Calculated properties

formula & space group & case & functional & remark & average lateral strain [%] \\
\hline
trigonal Te & P3221 & -4.5% uniaxial strain along [1-100] & PBE+D3(BJ) & - & 1.389 \\
CaLa2FeO6 & R-3 & +1% uniaxial strain along [0001] & PBEsol & - & -0.278 \\
Au2In3Sn & R3m & +0.5% uniaxial strain along [1-100] & PBEsol & - & -0.188 \\
trigonal Ge$_{3}$Si & P3m1 & under uniaxial strain of +1.2% in the [1$\bar{1}$00] direction & PBEsol & - & -0.241 \\
MnFePtNi9 & Amm2 & +1.5% uniaxial strain along [100] & PBEsol & doubtful & -0.555 \\
tetragonal Hg$_{5}$Se$_{4}$Te & I$\bar{4}$m2 & under uniaxial strain of -2% in the [001] direction & PBEsol & - & 0.842 \\
rhombohedral CdZn$_{5}$S$_{6}$ & R3m & under uniaxial strain of +1% in the [0001] direction & PBEsol & - & -0.266 \\
trigonal Co$_{3}$Pd$_{5}$Ni$_{2}$ & P3m1 & under uniaxial strain of +1.5% in the [11$\bar{2}$0] direction & PBE & - & -0.490 \\
tetragonal Ba$_{3}$HfTi$_{2}$O$_{9}$ & P4mm & under uniaxial strain of -3% in the [001] direction & PBE & - & 0.769 \\
tetragonal Hf$_{2}$Ti$_{3}$N$_{5}$ & I4/mmm & under uniaxial strain of +2.4% in the [001] direction & PBE & - & -0.402 \\
InAlN2 & P3m1 & +0.75% uniaxial strain along [1-100] & PBEsol & - & -0.200 \\
hexagonal Ge$_{3}$Si$_{3}$N$_{8}$ & P$\bar{6}$ & under uniaxial strain of +1% in the [0001] direction & PBE & - & -0.196 \\
Fe3Pt2Ni3 & P4mm & -3% uniaxial strain along [110] & PBEsol & - & 0.836 \\
rhombohedral Mn$_{2}$CoAgSb$_{2}$ & R3m & under uniaxial strain of -3% in the [11$\bar{2}$0] direction & PBE & - & 1.202 \\
rhombohedral Ti$_{2}$CN & R$\bar{3}$m & under uniaxial strain of +1.5% in the [1$\bar{1}$00] direction & PBE & - & -0.309 \\
trigonal In$_{3}$GaTeSe$_{3}$ & P3m1 & under uniaxial strain of -2.4% in the [1$\bar{1}$00] direction & PBE+D3(BJ) & - & 0.673 \\
tetragonal AgAuSn & I4/mmm & under uniaxial strain of +1.5% in the [110] direction & PBEsol & - & -0.430 \\
rhombohedral SnGe$_{4}$S$_{3}$Te$_{2}$ & R3m & under uniaxial strain of -3% in the [1$\bar{1}$00] direction & rev-vdW-DF2 & - & 1.165 \\
trigonal Hf$_{3}$AuZn$_{2}$ & P$\bar{3}$m1 & under uniaxial strain of +1% in the [0001] direction & PBEsol & - & -0.318 \\
rhombohedral In$_{3}$GaP$_{4}$ & R3m & under uniaxial strain of -1% in the [0001] direction & PBE & - & 0.229 \\
tetragonal magnesium oxide & P4$_{2}$/mnm & under uniaxial strain of -2% in the [001] direction & PBEsol & - & 0.850 \\
rhombohedral Zn$_{5}$S$_{3}$Se$_{2}$ & R3m & under uniaxial strain of -1.2% in the [1$\bar{1}$00] direction & LDA & - & 0.366 \\
rhombohedral Zr$_{2}$CN & R$\bar{3}$m & under uniaxial strain of -2.25% in the [11$\bar{2}$0] direction & PBEsol & - & 0.512 \\
trigonal In$_{6}$SbAs$_{5}$ & P3m1 & under uniaxial strain of -3% in the [0001] direction & r2SCAN & - & 0.730 \\